Simulation summary

Within PBEsol ΔSCF on HSE06 geometries, an added O atom (bonded to 3 Ga at 1.88 to 1.89 Å; 1.1 Å into the GaN from the interface at the N face (000-1) of GaN) at an N dangling bond (backed by three Ga) with O in place of the N (charge 0; 1.1 Å into the GaN from the interface at the N face (000-1) of GaN) in a stack of GaN/SiO2 heterostructure formed on the polar surfaces of GaN (remark: atoms' shifts narrowly missed their lab check; one small model of the interface; includes this model's interface dipole) is found to have a core-level shift (CLS) of O 1s from its mean binding energy inside the pristine (defect-free) amorphous SiO2 of -0.54 eV, an O 1s binding energy shift due to initial-state effects, relative to the line averaged over the interior of the amorphous SiO2 before the defect is introduced of 1.09 eV and a final-state shift ΔEFS(O 1s) vs. the mean line inside a-SiO2 without the defect of -1.63 eV.
An O atom (of a hydroxyl; neighbours Ga at 2.03 Å (which has 3 O), Ga at 2.05 Å (5 O), Ga at 2.18 Å (5 O); H at 0.987 Å; 0.99 Å from the defect) at interstitial H (charge -1; as a hydroxyl; nearest metals Ga at 2.5 Å, Ga at 2.5 Å, Ga at 2.6 Å, Ga at 2.6 Å and Ga at 3.0 Å) in amorphous In-Ga oxide (In:Ga = 1:5) was studied in LAK ΔSCF on r2SCAN geometries (remark: a learned potential made the glass; metals trap two of the electrons, and in HSE06 such forms are almost never as stable as charge +1; without the cell's charged background, about 0.2 eV higher per unit of positive charge), where its ΔBE(O 1s) relative to the O mean in the defect-free film equals 1.43 eV.
Within PBEsol ΔSCF on HSE06 geometries, an O atom (bonded to 2 Si at 1.60 to 1.62 Å with an angle of 125°; 4.2 Å from the defect's centre; 2.8 Å into the amorphous SiO2 from the interface) at an O vacancy (charge 0; 2.9 Å into the amorphous SiO2 from the interface) in a stack of amorphous SiO2 capped with amorphous Al2O3 (remark: atoms' shifts narrowly missed their lab check; one small model of the interface; includes this model's interface dipole) is found to have a core-level shift (CLS) of O 1s from its mean binding energy inside the pristine (defect-free) amorphous Al2O3 of 0.56 eV, an O 1s binding energy shift due to initial-state effects, relative to the line averaged over the interior of the amorphous Al2O3 before the defect is introduced of 0.01 eV and a final-state shift ΔEFS(O 1s) vs. the mean line inside a-Al2O3 without the defect of 0.55 eV.
An O atom (bonded to S, and to Si and Ti of the surface) of intact adsorbed SO2 on bare, unpassivated (001) surface of the C54 polymorph of TiSi2 (adsorbed at an areal density of 0.64/nm²) was studied in RPBE ΔSCF on r2SCAN+rVV10 geometries (remark: not checked against measurements; the thin slab distorts; the surface is metastable, as it has a lower form; at best metastable, as a reacted form is lower), where its O 1s binding energy shift relative to O bonded to S in gas-phase SO2 (work function of the adsorbate-free surface added) equals -4.16 eV.
Within HSE06 ΔSCF on r2SCAN geometries, the Be_Ga–O_N complex in wurtzite GaN (P63mc, No. 186) (charge 0, atom: O with 3 Ga at 1.95 Å and 1 Be at 2.34 Å, part of the defect) (remark: such values missed their lab check) is found to have an O 1s core-level binding energy shift relative to substitutional O on the N site in charge state +1 of -0.98 eV.
Within HSE06 ΔSCF on r2SCAN geometries, the Sn_Hf–Cu_i complex in monoclinic HfO2 (P21/c, No. 14) (charge -1, atom: O with 2 Hf at 1.97 to 2.10 Å and 1 Sn at 2.22 Å, 2.2 Å from the defect) (remark: such values missed their lab check) is found to have an oxygen 1s core-electron binding energy minus its value at the same site in the defect-free lattice of -0.86 eV and an O 1s core-level binding energy shift relative to the average over O sites in the perfect crystal of -1.12 eV.
Within PBEsol ΔSCF on r2SCAN+rVV10 geometries, an O atom (in Cl2MoO2; bonded to Mo, and to Sn of the surface) of reacted MoO2Cl2 (turned into Cl2FMoO2 (with F from the slab, on F and Sn)) on fluorinated rutile SnO2(110) surface (4.7 terminal F/nm², 4.7 bridging F/nm²) (adsorbed at an areal density of 0.78/nm²) (remark: not checked against measurements; other products may be lower) is found to have an O 1s core-level shift (CLS) from the line of O bound to Mo in gas-phase MoO2Cl2 of -1.24 eV.
Within r2SCAN ΔSCF, an O atom (of a hydroxyl; neighbours In at 2.22 Å (which has 5 O), In at 2.26 Å (5 O), In at 2.27 Å (6 O); H at 1.002 Å; 1.0 Å from the defect) at interstitial H (charge +1; as a hydroxyl; nearest metals In at 2.5 Å, In at 2.6 Å, In at 2.7 Å, In at 2.8 Å and Zn at 2.9 Å) in amorphous InZnO_x (In/Zn = 5/1) (remark: a learned potential made the glass; without the cell's charged background, about 0.2 eV higher per unit of positive charge) is found to have a ΔBE(O 1s) relative to the O mean in the defect-free film of 1.34 eV.
An O atom (neighbours In at 2.04 Å (which has 5 O), In at 2.15 Å (6 O), In at 2.31 Å (6 O)) in amorphous InGaO_x (In/Ga = 2/1) (defect-free quenched configuration #3) was studied in HSE06 ΔSCF on r2SCAN geometries (remark: not checked against measurements; a learned potential made the glass), where its ΔBE(O 1s) relative to the O mean in the defect-free film equals -0.49 eV.
An O atom (bonded to C and Si; one of 2 alike) of intact adsorbed Si(OEt)4 on bare NiSi(010), in the setting Pnma, whose b is the shortest axis (coverage 0.44 per nm²) was studied in RPBE ΔSCF on r2SCAN+rVV10 geometries (remark: not checked against measurements; the thin slab distorts; the surface is metastable, as it has a lower form), where its core-level O 1s binding-energy shift (relative to O bonded to C and Si in gaseous Si(OEt)4, after adding the adsorbate-free surface's work function) equals 0.83 eV.
Within HSE06 ΔSCF on r2SCAN geometries, the Be_Si–O_i complex in 4H-SiC (4H polytype, charge 0, on the Si site with 4 C at 1.89 to 1.90 Å, atom: O with 1 Be at 1.50 Å and 2 C at 1.58 Å, part of the defect) (remark: such values missed their lab check) is found to have an O 1s core-level binding energy shift relative to substitutional O on the C site in charge state +2 of -1.62 eV.
A surface O atom (bonded to H and 2 La, and to Hf of the adsorbate; donating an H bond to O; 0.1 Å above the adsorbate-free surface's top heavy atom) beside the adsorbed product of the step O-H* + Hf(NEtMe)4 → O-Hf(NEtMe)3* + HNEtMe on (0001)-oriented hexagonal La2O3 with a hydroxylated surface carrying 10.0 OH sites per nm² (adsorbed at an areal density of 0.83/nm²) was studied in r2SCAN ΔSCF on r2SCAN+rVV10 geometries (remark: its lab check passed, but had no case like this; one of several forms of this termination; the surface is metastable, as it has a lower form; the substrate's O line converged slowly; the product may have lower forms; a little less sure, as it converged slowly), where its binding energy offset of the oxygen 1s photoemission peak from the substrate's own peak equals 2.64 eV and its final-state contribution to the O 1s core-level shift relative to the substrate peak equals 1.22 eV.